[r2SCAN+DMFT at 600 K with a fixed double counting, paramagnetic, with an assumed rate for phonons] D023 MnPd3 (I4/mmm) (remark: with mostly assumed scattering): dc resistivity ρ at T = 600 K (DMFT) = 59 uOhm cm, DFT+DMFT thermopower S(600 K) = 6.7 uV/K
[r2SCAN+DMFT at 600 K with a fixed double counting, paramagnetic, with an assumed rate for phonons] Co5Al6 (Immm, no. 71) (remark: with mostly assumed scattering): dc resistivity ρ at T = 600 K (DMFT) = 54 uOhm cm, DFT+DMFT thermopower S(600 K) = -4.8 uV/K
[r2SCAN+DMFT at 600 K with a fixed double counting, paramagnetic, with an assumed rate for phonons] Fe2Ni9Sb (P4/mmm): dc resistivity ρ at T = 600 K (DMFT) = 110 uOhm cm, DFT+DMFT thermopower S(600 K) = 9.7 uV/K
[r2SCAN+DMFT at 600 K with a fixed double counting, paramagnetic, with an assumed rate for phonons] Th2Zn17-type Y2Co17: dc resistivity ρ at T = 600 K (DMFT) = 64.4 uOhm cm
[r2SCAN+DMFT at 600 K with a fixed double counting, paramagnetic, with an assumed rate for phonons] Fe2MnSi (Fm-3m, no. 225): dc resistivity ρ at T = 600 K (DMFT) = 193 uOhm cm, S(600 K) from paramagnetic DMFT = -30 uV/K
[r2SCAN+DMFT at 600 K, paramagnetic, with an assumed rate for phonons] layered perovskite distrontium ruthenate, double counting: following, bands: r2scan, kelvin: 600: dc resistivity ρ at T = 600 K (DMFT) = 175 uOhm cm
[r2SCAN+DMFT at 600 K, paramagnetic, with an assumed rate for phonons] MgRuO4 (P21/c, no. 14), double counting: following, bands: r2scan, kelvin: 600: dc resistivity ρ at T = 600 K (DMFT) = 383 uOhm cm, DFT+DMFT thermopower S(600 K) = -9.7 uV/K
[r2SCAN+DMFT at 600 K with a fixed double counting, paramagnetic, with an assumed rate for phonons] Co3Zn5 (P4/mmm, no. 123) (remark: with mostly assumed scattering): dc resistivity ρ at T = 600 K (DMFT) = 48 uOhm cm
[r2SCAN+DMFT at 600 K with a fixed double counting, paramagnetic, with an assumed rate for phonons] VMn2B4 (Immm, no. 71): dc resistivity ρ at T = 600 K (DMFT) = 85 uOhm cm
[r2SCAN+DMFT at 600 K with a fixed double counting, paramagnetic, with an assumed rate for phonons] FeCo3Ge (R-3m, no. 166), double counting: fixed, bands: r2scan, kelvin: 600: dc resistivity ρ at T = 600 K (DMFT) = 145 uOhm cm, DFT+DMFT thermopower S(600 K) = -22 uV/K
[r2SCAN+DMFT at 600 K with a fixed double counting, paramagnetic, with an assumed rate for phonons] V4MoMn (P4/mmm, no. 123) (remark: with mostly assumed scattering): dc resistivity ρ at T = 600 K (DMFT) = 19.7 uOhm cm, S(600 K) from paramagnetic DMFT = -20 uV/K
[r2SCAN+DMFT at 600 K, paramagnetic, with an assumed rate for phonons] CuRuO4 (Pnc2, no. 30) (remark: with mostly assumed scattering): dc resistivity ρ at T = 600 K (DMFT) = 160 uOhm cm, DFT+DMFT thermopower S(600 K) = 14.9 uV/K
[r2SCAN+DMFT at 600 K with a fixed double counting, paramagnetic, with an assumed rate for phonons] L10 iron palladium (P4/mmm, no. 123): dc resistivity ρ at T = 600 K (DMFT) = 101 uOhm cm, DFT+DMFT thermopower S(600 K) = -10.4 uV/K
[r2SCAN+DMFT at 600 K, paramagnetic, with an assumed rate for phonons] Ca2IrO4 (P-62m, no. 189): dc resistivity ρ at T = 600 K (DMFT) = 1934 uOhm cm
[r2SCAN+DMFT at 600 K with a fixed double counting, paramagnetic, with an assumed rate for phonons] Hf3Mn2Ga6 (Pmmn): dc resistivity ρ at T = 600 K (DMFT) = 178 uOhm cm, DFT+DMFT thermopower S(600 K) = 0.8 uV/K
[r2SCAN+DMFT at 600 K, paramagnetic, with an assumed rate for phonons] V3N2 (R-3c, no. 167) (remark: with mostly assumed scattering): dc resistivity ρ at T = 600 K (DMFT) = 66 uOhm cm, DFT+DMFT thermopower S(600 K) = -3.6 uV/K